Simulation summary

Task: estimate the r2SCAN+rVV10 result for butanal adsorbed on clean C54-TiSi₂(001) surface (lateral cell area: 1.57 nm²) (remark: the adsorbed molecule has a nearly broken bond; the slab has a lower form).
Answer: d_min(O_molecule–Si_surface) 1.80 Å, d_min(C_molecule–Si_surface) 1.97 Å, d_min(O_molecule–Ti_surface) 2.22 Å, maximum C-O bond elongation upon adsorption 21 % and net Bader charge of the adsorbed molecule -1.54 e